Computed values

the reaction CH3NH2* → CH3* + NH2* on Si-terminated PtSi(011) (axes b < a < c) was studied in rev-vdW-DF2, where its dTS(C-N), breaking bond equals 2.29 angstrom, its abs(ν_imag) at the TS, rigid slab equals 440 1/cm, its q_Bader(ads) at the TS equals -0.40 e and its ZPVE correction to the forward barrier height equals -0.17 eV.
CNH2* → NH2* + C* on Cu(111) was studied in rev-vdW-DF2, where its dTS(C-N), breaking bond equals 2.15 angstrom, its abs(ν_imag) at the TS, rigid slab equals 337 1/cm, its q_Bader(ads) at the TS equals -0.75 e and its ZPVE correction to the forward barrier height equals -0.06 eV.
Within rev-vdW-DF2, dissociation of adsorbed CH2N into adsorbed CH2 and an adsorbed N atom on Si-terminated IrSi(011) (axes b < a < c) is found to have a dTS(C-N), breaking bond of 1.89 angstrom, an abs(ν_imag) at the TS, rigid slab of 528 1/cm, a q_Bader(ads) at the TS of -1.58 e and a ZPVE correction to the forward barrier height of -0.05 eV.
*CHNH → *CH + *NH on the Si-terminated (111) facet of NiSi2 was studied in rev-vdW-DF2 (remark: the surface itself rearranges), where its dTS(C-N), breaking bond equals 2.25 angstrom, its abs(ν_imag) at the TS, rigid slab equals 397 1/cm, its q_Bader(ads) at the TS equals -2.19 e and its ZPVE correction to the forward barrier height equals -0.09 eV.
Within rev-vdW-DF2, CH2NH2(a) → CH2(a) + NH2(a), θ-CuAl2(001), Al termination is found to have a dTS(C-N), breaking bond of 2.07 angstrom, an abs(ν_imag) at the TS, rigid slab of 414 1/cm, a q_Bader(ads) at the TS of -1.32 e and a ZPVE correction to the forward barrier height of -0.15 eV.
HCN* dissociation to CH* + N* at the (0001) surface of ruthenium was studied in rev-vdW-DF2, where its dTS(C-N), breaking bond equals 1.88 angstrom, its abs(ν_imag) at the TS, rigid slab equals 355 1/cm, its q_Bader(ads) at the TS equals -1.08 e and its ZPVE correction to the forward barrier height equals -0.05 eV.
Within rev-vdW-DF2, CH3N(C)CH* → CH3NCH* + C* on Rh(111) is found to have a dTS(C-N), breaking bond of 1.90 angstrom, an abs(ν_imag) at the TS, rigid slab of 373 1/cm, a q_Bader(ads) at the TS of -0.47 e and a ZPVE correction to the forward barrier height of -0.09 eV.
the reaction CNH2* → NH2* + C* on Mo(111) was studied in rev-vdW-DF2, where its dTS(C-N), breaking bond equals 2.07 angstrom, its abs(ν_imag) at the TS, rigid slab equals 339 1/cm, its q_Bader(ads) at the TS equals -1.30 e and its ZPVE correction to the forward barrier height equals -0.10 eV.
Within rev-vdW-DF2, the reaction CH2NH2* → CH2* + NH2* on Si-terminated CoSi2(111) is found to have a dTS(C-N), breaking bond of 2.09 angstrom, an abs(ν_imag) at the TS, rigid slab of 396 1/cm, a q_Bader(ads) at the TS of -0.74 e and a ZPVE correction to the forward barrier height of -0.13 eV.
CH3C(O)N* dissociation to CH3CO* + N* at the (0001) surface of cobalt was studied in rev-vdW-DF2, where its dTS(C-N), breaking bond equals 1.90 angstrom, its abs(ν_imag) at the TS, rigid slab equals 373 1/cm, its q_Bader(ads) at the TS equals -1.06 e and its ZPVE correction to the forward barrier height equals -0.06 eV.
Within rev-vdW-DF2, the reaction CH3NH2* → CH3* + NH2* on Hf/N-terminated HfN(100) (remark: the program warned about an electronic state) is found to have a dTS(C-N), breaking bond of 2.17 angstrom, an abs(ν_imag) at the TS, rigid slab of 466 1/cm, a q_Bader(ads) at the TS of -0.56 e and a ZPVE correction to the forward barrier height of -0.20 eV.
the reaction CHNCH* → HCN* + CH* on Al/Ir-terminated IrAl(110) was studied in rev-vdW-DF2, where its dTS(C-N), breaking bond equals 2.05 angstrom, its abs(ν_imag) at the TS, rigid slab equals 295 1/cm, its q_Bader(ads) at the TS equals -1.07 e and its ZPVE correction to the forward barrier height equals -0.11 eV.
the elementary step CHNH2* → NH2* + CH* on Ir(111) at an F precoverage of 9.7 nm⁻² (A = 1.03 nm²) was studied in rev-vdW-DF2, where its dTS(C-N), breaking bond equals 2.27 angstrom, its abs(ν_imag) at the TS, rigid slab equals 433 1/cm, its q_Bader(ads) at the TS equals -0.10 e and its ZPVE correction to the forward barrier height equals -0.13 eV.
Within rev-vdW-DF2, CHNH2(ads) → NH2(ads) + CH(ads) on γ-TiAl(110) with Al termination is found to have a dTS(C-N), breaking bond of 2.02 angstrom, an abs(ν_imag) at the TS, rigid slab of 382 1/cm, a q_Bader(ads) at the TS of -2.00 e and a ZPVE correction to the forward barrier height of -0.09 eV.
the dissociation step *CHNH2 → *NH2 + *CH on the (100) facet of TiN terminated by both N and Ti was studied in rev-vdW-DF2, where its dTS(C-N), breaking bond equals 2.25 angstrom, its abs(ν_imag) at the TS, rigid slab equals 278 1/cm, its q_Bader(ads) at the TS equals -0.32 e and its ZPVE correction to the forward barrier height equals -0.13 eV.
the reaction CH2NH* → CH2* + NH* on Si-terminated TaSi2(10-12) was studied in rev-vdW-DF2 (remark: the surface itself rearranges), where its dTS(C-N), breaking bond equals 1.99 angstrom, its abs(ν_imag) at the TS, rigid slab equals 496 1/cm, its q_Bader(ads) at the TS equals -1.43 e and its ZPVE correction to the forward barrier height equals -0.11 eV.
Within rev-vdW-DF2, CH3C(O)N* dissociation to CH3CO* + N* at the (111) surface of nickel is found to have a dTS(C-N), breaking bond of 1.98 angstrom, an abs(ν_imag) at the TS, rigid slab of 281 1/cm, a q_Bader(ads) at the TS of -0.91 e and a ZPVE correction to the forward barrier height of -0.06 eV.
Within rev-vdW-DF2, the reaction CH2NH* → CH2* + NH* on Mo/N-terminated β-Mo2N(001) is found to have a dTS(C-N), breaking bond of 1.95 angstrom, an abs(ν_imag) at the TS, rigid slab of 453 1/cm, a q_Bader(ads) at the TS of -0.99 e and a ZPVE correction to the forward barrier height of -0.06 eV.
Within rev-vdW-DF2, the carbon-depositing step CNH2* → NH2* + C* on mixed aluminum/rhodium-terminated RhAl(110) is found to have a dTS(C-N), breaking bond of 2.31 angstrom, an abs(ν_imag) at the TS, rigid slab of 218 1/cm, a q_Bader(ads) at the TS of -1.10 e and a ZPVE correction to the forward barrier height of -0.09 eV.
loss of a C atom from CNH2* to the Al-terminated Al3Ti(110) surface, leaving NH2* + C* was studied in rev-vdW-DF2, where its dTS(C-N), breaking bond equals 2.15 angstrom, its abs(ν_imag) at the TS, rigid slab equals 322 1/cm, its q_Bader(ads) at the TS equals -2.58 e and its ZPVE correction to the forward barrier height equals -0.08 eV.
Within rev-vdW-DF2, CH2N* dissociation to CH2* and N* on C54-phase TiSi2(131) with mixed Si/Ti termination (indexed with a < b < c) is found to have a dTS(C-N), breaking bond of 1.96 angstrom, an abs(ν_imag) at the TS, rigid slab of 489 1/cm, a q_Bader(ads) at the TS of -2.04 e and a ZPVE correction to the forward barrier height of -0.06 eV.
the dissociation step *CH3CH(CH)NC(CH3)NCH(CH3)CH3 → *CH3CH(CH3)NC(CH3)N + *CH3CHCH on the (110) facet of CoAl terminated by both Al and Co was studied in rev-vdW-DF2 (remark: the program warned about an electronic state), where its dTS(C-N), breaking bond equals 2.12 angstrom, its abs(ν_imag) at the TS, rigid slab equals 328 1/cm, its q_Bader(ads) at the TS equals -2.20 e and its ZPVE correction to the forward barrier height equals -0.13 eV.
the dissociation step *CH3N(CH3)CH2CN(CH3)CH3 → *CH3N(CH3)CCH2 + *N(CH3)2 on the (110) facet of NiAl terminated by both Al and Ni was studied in rev-vdW-DF2, where its dTS(C-N), breaking bond equals 2.43 angstrom, its abs(ν_imag) at the TS, rigid slab equals 91 1/cm, its q_Bader(ads) at the TS equals -1.47 e and its ZPVE correction to the forward barrier height equals -0.13 eV.
Within rev-vdW-DF2, the dissociation of adsorbed CH3C(CH)N into adsorbed CH3CCH and N on the Co/Si-terminated CoSi(100) surface is found to have a dTS(C-N), breaking bond of 2.17 angstrom, an abs(ν_imag) at the TS, rigid slab of 263 1/cm, a q_Bader(ads) at the TS of -2.33 e and a ZPVE correction to the forward barrier height of -0.11 eV.
Within rev-vdW-DF2, dissociation of adsorbed CN into C* and N* on W(110) is found to have a dTS(C-N), breaking bond of 1.85 angstrom, an abs(ν_imag) at the TS, rigid slab of 516 1/cm, a q_Bader(ads) at the TS of -1.92 e and a ZPVE correction to the forward barrier height of -0.07 eV.
Within rev-vdW-DF2, the reaction Ta((CH3)3CN)* → TaN* + CH3C(CH3)CH3* on N-terminated ε-TaN(10-11) (remark: a lower path, on which other bonds change too, may exist; the barrier may be too low, as DFT didn't follow the whole path) is found to have a dTS(C-N), breaking bond of 2.01 angstrom, an abs(ν_imag) at the TS, rigid slab of 347 1/cm, a q_Bader(ads) at the TS of 0.47 e and a ZPVE correction to the forward barrier height of -0.07 eV.
Within rev-vdW-DF2, the reaction CN* → C* + N* on Si-terminated tetragonal MoSi2(112) (remark: the surface itself rearranges; a much lower path may exist) is found to have a dTS(C-N), breaking bond of 2.05 angstrom, an abs(ν_imag) at the TS, rigid slab of 338 1/cm, a q_Bader(ads) at the TS of -3.11 e and a ZPVE correction to the forward barrier height of -0.05 eV.
the CH3NH_ads → CH3_ads + NH_ads step on the Ru/Si-terminated surface of CsCl-type RuSi(110) was studied in rev-vdW-DF2, where its dTS(C-N), breaking bond equals 1.95 angstrom, its abs(ν_imag) at the TS, rigid slab equals 589 1/cm, its q_Bader(ads) at the TS equals -0.83 e and its ZPVE correction to the forward barrier height equals -0.10 eV.
the dissociation of adsorbed CH3N into adsorbed CH3 and N on the Ni/Si-terminated NiSi(111) surface was studied in rev-vdW-DF2, where its dTS(C-N), breaking bond equals 2.07 angstrom, its abs(ν_imag) at the TS, rigid slab equals 562 1/cm, its q_Bader(ads) at the TS equals -1.79 e and its ZPVE correction to the forward barrier height equals -0.12 eV.
Within rev-vdW-DF2, the reaction CH3N* → CH3* + N* on Al-terminated Al3Ta(110) is found to have a dTS(C-N), breaking bond of 2.12 angstrom, an abs(ν_imag) at the TS, rigid slab of 522 1/cm, a q_Bader(ads) at the TS of -1.96 e and a ZPVE correction to the forward barrier height of -0.13 eV.